Calculated properties

pristine Ru(0001) slab, band of the O-C stretch of CH bonded to two C and O (mixed with the C-C stretch of CH3 bonded to C; rock of CH3 bonded to C; one mode per cell) at the reacting site after the step AlMe2(OiPr) → AlMe(OiPr)* + Me*, 1.0 nm² surface cell / GGA-PBEsol (remark: not checked against measurements; the product may have lower forms) / infrared band strength per cell for out-of-plane polarisation: 12 km/mol
amorphous SiO$_2$ slab bearing 4.1 OH per square nanometer of surface, band of the symmetric Mo-Cl stretch of Cl bonded to Mo (one mode per cell) at the reacting site after the step O-H* + O-MoOCl3* → (O)2MoOCl2* + HCl (earlier: MoOCl4 binds at O-H and loses Cl as HCl), 1.5 nm² surface cell / GGA-PBEsol (remark: not checked against measurements; one small patch, and a learned potential made the glass; another conformer than in r2SCAN+rVV10; the product may have lower forms; less sure, as it couples to atoms that were held; rough, from few k-points) / absolute IR intensity A per cell (E ∥ surface, both directions summed): 83 km/mol
β-Si$_3$N$_4$(0001) with surface densities of 6.0 nm⁻² for NH$_2$ and 6.0 nm⁻² for NH, band of the N-H stretch of hydrogen-bonded NH bonded to two Si (the lower in wavenumber of 2 such; one mode per cell) at the reacting site after the step N-H* + SiHCl3 → N-SiHCl2* + HCl, 1.5 nm² surface cell / r2SCAN+rVV10 (remark: not checked against measurements; the product may have lower forms) / infrared band strength per cell for out-of-plane polarisation: 73 km/mol
clean Si(001)-2×1, band of the wag of SiH2 bonded to Cl and Ge (one mode per cell) at the reacting site after the step SiH3Cl(g) → SiH2Cl* + H* (at the two atoms of one dimer (bare Si and bare Ge)), 2.4 nm² cell / rev-vdW-DF2 (remark: not checked against measurements; the product may have lower forms) / infrared band strength per cell for out-of-plane polarisation: 52 km/mol
(0001)-oriented α-Al$_2$O$_3$ with a hydroxylated surface (15.3 bridging OH sites/nm²), band of the O-H stretch of hydrogen-bonded OH bonded to two Al and Ti (the higher in wavenumber of 2 such; one mode per cell) at the reacting site after the step O-SiMe3* + TiCl4 → O-TiCl3* + SiMe3Cl (earlier: SiMe3(NMe2) binds at O-H and loses NMe2 as HNMe2), 1.4 nm² surface cell / GGA-PBEsol (remark: not checked against measurements; the product may have lower forms; rough, from few k-points) / absolute IR intensity A per cell (E ∥ surface, both directions summed): 800 km/mol
hydroxylated monoclinic ZrO$_2$(-111) slab carrying 4.5 bridging OH groups per square nanometer, band of the antisymmetric Hf-O stretch of O bonded to Hf and Zr (mixed with the Zr-O stretch of O bonded to Hf and Zr; antisymmetric Zr-O stretch of O bonded to Hf and three Zr; 2 modes per cell) at the reacting site after the step O-H* + O-HfCl3* → (O)2HfCl2* + HCl (earlier: HfCl4 binds at O-H and loses Cl as HCl), 1.3 nm² surface cell / GGA-PBEsol (remark: not checked against measurements; the product may have lower forms; less sure, as it couples to atoms that were held) / infrared band strength per cell for out-of-plane polarisation: 4.8 km/mol
amorphous InGaZnO4 with 6.9 OH per nm², band of the rock of CH3 bonded to N (mixed with the umbrella of CH3 bonded to Si; the highest in wavenumber of 4 such; one mode per cell) at the reacting site before the step O-H* + O-SiMe2(NMe2)* → (O)2SiMe2* + HNMe2 (earlier: SiMe2(NMe2)2 binds at O-H and loses NMe2 as HNMe2), 1.2 nm² cell / GGA-PBEsol (remark: not checked against measurements; one small patch, and a learned potential made the glass; rough, from few k-points) / absolute IR intensity A per cell (E ∥ surface, both directions summed): 18 km/mol
pristine Mo(110) slab, band of the symmetric Mo-F stretch of F bonded to three Mo (one mode per cell) at the reacting site before the step F* + SiMe3* → SiMe3F (earlier: SiMe3F dissociates at its bond to F), 1.1 nm² surface cell / r2SCAN+rVV10 (remark: not checked against measurements) / infrared band strength per cell for out-of-plane polarisation: 1.7 km/mol
hydroxylated monoclinic HfO$_2$(001) slab carrying 7.6 bridging OH groups per square nanometer, band of the bend of OH bonded to two Hf (the 3rd highest in wavenumber of 4 such; 2 modes per cell) at the reacting site before the step O-H* + (O)2HfCl2* → (O)3HfCl* + HCl (earlier: HfCl4 binds at O-H and loses Cl as HCl, then the grafted group loses Cl as HCl to another O-H; one surface proton had also moved), 1.1 nm² surface cell / rev-vdW-DF2 (remark: not checked against measurements) / infrared band strength per cell for out-of-plane polarisation: 48 km/mol